We ran ωB97M(2)//PBE0-D3(BJ) on the gas-phase reaction GeF3 → GeF2 + F and found that its bond dissociation enthalpy (BDE) at 298 K is 274.8 kJ mol⁻¹.

We ran ωB97M-V//PBE0-D3(BJ) on the gas-phase reaction LaCp2Et → LaCp2 + Et (remark: not checked against measurements) and found that its bond dissociation enthalpy (BDE) at 298 K is 266.1 kJ mol⁻¹, its Gibbs free energy change of the reaction at 298 K and 1 bar is 221 kJ mol⁻¹, its Gibbs free energy change of the reaction at 500 K and 1 bar is 189 kJ mol⁻¹ and its Gibbs free energy change of the reaction at 700 K and 1 bar is 157 kJ mol⁻¹.

When the gas-phase reaction WO2Me2 → WO2Me + Me is calculated with ωB97M-V//PBE0-D3(BJ), the bond dissociation enthalpy (BDE) at 298 K is 342.6 kJ mol⁻¹, the Gibbs free energy change of the reaction at 298 K and 1 bar is 294 kJ mol⁻¹, the Gibbs free energy change of the reaction at 500 K and 1 bar is 260 kJ mol⁻¹ and the Gibbs free energy change of the reaction at 700 K and 1 bar is 227 kJ mol⁻¹.

When the gas-phase reaction InBr3(OMe2) → InBr3 + Me2O is calculated with r²SCAN-D4//PBE0-D3(BJ) (remark: this method missed its lab check), the bond dissociation enthalpy (BDE) at 298 K is 87.9 kJ mol⁻¹.

We ran CCSD(T)//PBE0-D3(BJ) on the gas-phase reaction ZrCl3(OSiMe3) → ZrCl3 + OSiMe3 (remark: not checked against measurements) and found that its bond dissociation enthalpy (BDE) at 298 K is 568.4 kJ mol⁻¹.

We ran PBE0-D3(BJ) on the gas-phase reaction HfHCl3 → HfCl3 + H (remark: not checked against measurements) and found that its bond dissociation enthalpy (BDE) at 298 K is 305.9 kJ mol⁻¹ and its reaction entropy at a temperature of 298 K and a pressure of 1 bar is 112 J/(mol K).

When the gas-phase reaction Co(dmp)3 → Co(dmp)2 + dmp (dmp: 3-dimethylaminopropyl) is calculated with PBE0-D3(BJ) (remark: not checked against measurements; a ground state's spin is unsure), the bond dissociation enthalpy (BDE) at 298 K is 102.5 kJ mol⁻¹ and the reaction entropy at a temperature of 298 K and a pressure of 1 bar is 241 J/(mol K).

We ran ωB97M-V//PBE0-D3(BJ) on the gas-phase reaction TiCp2(OMe)2 → TiCp2(OMe) + OMe (remark: not checked against measurements; unsure, as CCSD(T) disagrees) and found that its bond dissociation enthalpy (BDE) at 298 K is 258.7 kJ mol⁻¹, its Gibbs free energy change of the reaction at 298 K and 1 bar is 201 kJ mol⁻¹, its Gibbs free energy change of the reaction at 500 K and 1 bar is 163 kJ mol⁻¹ and its Gibbs free energy change of the reaction at 700 K and 1 bar is 125 kJ mol⁻¹.

We ran CCSD(T)//PBE0-D3(BJ) on the gas-phase reaction SiMeF3 → SiMeF2 + F and found that its bond dissociation enthalpy (BDE) at 298 K is 689.4 kJ mol⁻¹.

We ran ωB97M-V//PBE0-D3(BJ) on the gas-phase reaction SnMe2F2 → SnMeF2 + Me and found that its bond dissociation enthalpy (BDE) at 298 K is 290.3 kJ mol⁻¹, its Gibbs free energy change of the reaction at 298 K and 1 bar is 242 kJ mol⁻¹, its Gibbs free energy change of the reaction at 500 K and 1 bar is 208 kJ mol⁻¹ and its Gibbs free energy change of the reaction at 700 K and 1 bar is 174 kJ mol⁻¹.

When the gas-phase reaction Rh(hfac)(CO)2 → Rh(hfac)(CO) + CO (hfac: hexafluoroacetylacetonato) is calculated with CCSD(T)//PBE0-D3(BJ) (remark: not checked against measurements), the bond dissociation enthalpy (BDE) at 298 K is 220.6 kJ mol⁻¹.

We ran ωB97M(2)//PBE0-D3(BJ) on the gas-phase reaction TeF → Te + F (remark: spin-orbit coupling is treated only roughly) and found that its bond dissociation enthalpy (BDE) at 298 K is 343.1 kJ mol⁻¹.